First-principles data

1. cubic ZnCo2Ge(110) slab [Fm-3m]: RPBE adsorption energy of intact H2S (RPBE) -0.27 eV
2. tetragonal ZnAu3Pd4(114) slab [I4/mmm]: RPBE adsorption energy of intact H2S (RPBE) -0.36 eV
3. orthorhombic NiNbSi(210) slab [Pnma]: RPBE adsorption energy of intact H2S (RPBE) -0.60 eV
4. tetragonal CoFe2B2(201) slab [P4/mbm]: RPBE adsorption energy of intact H2S (RPBE) -0.25 eV
5. hexagonal InNiPr(11-21) slab [P-62m]: RPBE adsorption energy of intact H2S (RPBE) -0.33 eV